First-principles data

gas-phase reaction GeCl3(NMe2) → GeHCl3 + MeN=CH2; PBE0-D3(BJ) (remark: not checked against measurements); 298 K reaction enthalpy 126.5 kJ/mol; ΔS of reaction at T = 298 K and p = 1 bar 164 J/(mol K)
a-In-Ga-O (cation ratio In:Ga = 1:1), O atom (bonded to 2 In and 1 Ga; 3.46 Å from the defect) at an O vacancy holding one H (charge -1; as H on metal; the missing O was bonded to 3 In and 1 Ga; nearest metals Ga at 1.7 Å, In at 1.8 Å, In at 2.5 Å, Ga at 3.6 Å and Ga at 3.7 Å); r2SCAN meta-GGA (remark: such values missed their lab check; a learned potential made the glass; metals trap two of the electrons, and in HSE06 such forms are almost never as stable as charge +1); electric quadrupole coupling constant C_Q of the O-17 nucleus 5.35 MHz; electric field gradient asymmetry parameter 0.43
the gas-phase dissociation NEtMe2 → NMe2 + C2H5, parent molecule: ethyldimethylamine; PBE0-D3(BJ)//ωB97X-D3(BJ) (remark: not checked against measurements); BDE at 0 K 3.10 eV
wurtzite GaN [P63mc], Ga on N's site, charge +2, spin 1, about C3v symmetry, nucleus: N with 4 Ga at 1.92 to 1.96 Å, 3.3 Å from the atom with the most spin, mean of 3 alike; HSE06 hybrid DFT; smallest-magnitude principal value of the ¹⁴N hyperfine tensor 2.42 MHz; ¹⁴N A-tensor eigenvalue of intermediate magnitude 2.47 MHz; largest-magnitude principal value of the ¹⁴N hyperfine tensor 5.57 MHz; core contribution to A_iso(¹⁴N) -0.86 MHz
a-Ga-Zn-O (cation ratio Ga:Zn = 1:5), metal atom (of those within 4 Å) whose 1s level changes most at interstitial H (charge +1); LAK on r²SCAN geometries (remark: such values missed their lab check; a learned potential made the glass; some sites include a lasting rearrangement of the glass); average absolute value of e²qQ/h (C_Q) for ⁶⁷Zn at 6 such sites occupied by zinc 22.1 MHz; smallest absolute ⁶⁷Zn NQCC (C_Q) of 6 sites with Zn in that position 14.5 MHz; maximum absolute nuclear quadrupole coupling constant C_Q of zinc-67 among 6 sites where that atom is zinc 33.3 MHz; 1σ width of the distribution of zinc-67 quadrupolar coupling (C_Q) magnitudes over 6 Zn sites 6.2 MHz
a free-standing (110) film of 8 cation layers cut from monoclinic (P21/c) HfO2, with 2 H2O taken up on each face per 38 Å² cell; r²SCAN+rVV10 (remark: not checked against measurements; sensitive to the arrangement of H; the k-mesh can miss a band edge); two-surface average ionization energy (IE) 5.75 eV; mean electron affinity of the two faces 1.08 eV; calculated electronic band gap (counting any surface states) 4.7 eV
bare copper(111), reaction Hf(NMe2)4 → C8H23HfN4* + H* (by C-H scission; Hf(NMe2)4 = tetrakis(dimethylamido)hafnium) at a full inhibitor layer of 1,3-dimethylimidazol-2-ylidene (bound by IMe → C5H7N2* + ½ H2; 3.4 per nm²), 1.48 nm² supercell, gas pressure 10 Pa; transition-state theory on rev-vdW-DF2//r²SCAN+rVV10 (remark: not checked against measurements; its electronic state is in doubt; the inhibitors move aside, over an unknown barrier; with estimated vibrations); Arrhenius activation energy at 250 °C, relative to the adsorbed state 1.99 eV; log k (base 10, k in s⁻¹) for the surface reaction from the adsorbed state at 250 °C -9.2; log10 of the fraction of impinging molecules that react at 250 °C -23.5
dissociation of adsorbed NH3 into adsorbed NH2 and H on CH2CHCHCH2-precovered Ru(0001) (2.0 CH2CHCHCH2 per nm²), periodic surface cell of 1.02 square nanometres; harmonic transition-state theory on r²SCAN+rVV10//rev-vdW-DF2 (remark: the same calculation in rev-vdW-DF2 missed its lab check on clean surfaces' barriers); log10 k_fwd (s⁻¹) at 200 °C 3.8; log10 k_fwd (s⁻¹) at 300 °C 5.5; log10 k_fwd (s⁻¹) at 400 °C 6.6; 300 °C reverse rate constant per site at unit coverages, log10(k/s⁻¹) 1.1
Ti-terminated L10 TiAl(001) with a flat, clean surface, primitive surface cell; LAK + Boltzmann transport (remark: the same calculation in r2SCAN missed its lab check on pure metals; a lower electronic state was found but not used); diffuse scattering fraction 1 - p (0 for specular scattering) 0.020; surface-scattering contribution to the resistivity–thickness product per surface, thick-film limit 0.26 μΩ cm nm; drift-momentum loss fraction 1 − p on electron scattering, as calculated before relaxation (specular = 0) 0.024; fully diffuse value of one surface's contribution to (ρ − ρ0)d in a thick film 12.91 μΩ cm nm
gas-phase reaction SiH4 + H2O → SiH3(OH) + H2; transition-state theory on r²SCAN-D4//PBE0-D3(BJ) (remark: not checked against measurements; the barrier from the reactants' complex may be much higher); log10 of the pseudo-first-order rate coefficient (s⁻¹) at 200 °C under 100 Pa of the co-reactant -11.6; log10 of the pseudo-first-order rate coefficient (s⁻¹) at 300 °C under 100 Pa of the co-reactant -8.8; log10 of the pseudo-first-order rate coefficient (s⁻¹) at 400 °C under 100 Pa of the co-reactant -6.9
bare GaSb(110), reaction P (adatom) + Sb (top layer) → P (top layer) + Sb (adatom) (an adatom's exchange into the top layer), 1.58 nm² simulation cell; r²SCAN+rVV10 (remark: not checked against measurements); energy of the products relative to the reactants -0.19 eV
adatom of O on free-standing monolayer MoS2 (2H) under 2% biaxial compression; r²SCAN+rVV10 (remark: such values missed their lab check); (0/1-) defect level above the top of the valence band 2.28 eV; (0/1-) defect level below the bottom of the conduction band -0.25 eV; position of the 0/-1 defect transition level relative to E_vac -3.82 eV
MoO2Cl2 on a free-standing WS2 monolayer, undissociated, 0.72 molecules/nm²; r²SCAN+rVV10; minimum non-bonding separation of adsorbate Mo from surface S 3.68 angstrom; maximum change in Mo–O bond length upon adsorption 0.004 angstrom; maximum change in Mo–Cl bond length upon adsorption 0.002 angstrom
3C-silicon carbide [#216], substitutional Cl impurity at the C site, 1×10²⁰ cm⁻³ of defects in the +3 charge state, neglecting phonon-carrier scattering; PBEsol (partly with r²SCAN force constants) + T-matrix and Boltzmann transport (remark: the same calculation in r2SCAN missed its lab check on dopants that give free carriers; the defect's scattering is probably a little low; may not be converged in the phonon mesh; from a small supercell, whose images affect the defect strongly); κL reduction at 300 K 51 %; thermal resistivity increment ΔW (300 K) 2.2 m K/kW
hydroxylated monoclinic ZrO2(-111), with 4.5 bridging OH per nm², reaction O-H* + HfCp2Me2 → O-Hf(C5H5)Me2* + CpH (HfCp2Me2 = bis(cyclopentadienyl)dimethylhafnium), 1.33 nm² cell, gas at 10 Pa; transition-state theory on HSE06-D3(BJ)//r²SCAN+rVV10 (remark: r2SCAN+rVV10 missed its lab check on sticking probabilities; a lower path may exist; includes a rearrangement of the surface; with estimated vibrations); log k (base 10, k in s⁻¹) for the surface reaction from the adsorbed state at 250 °C 5.8
(O2)_i in a-InGaZnO4 (3 K/ps quench), site bordering a void, geometry at charge 0: spin-triplet O2, both O atoms without metal bonds; DD-PBE0 (remark: a learned potential made the glass; not checked against measurements, and a related check on crystals missed; one site in one model; includes a lasting rearrangement of the glass); effective Hubbard correlation energy U of the defect 0.25 eV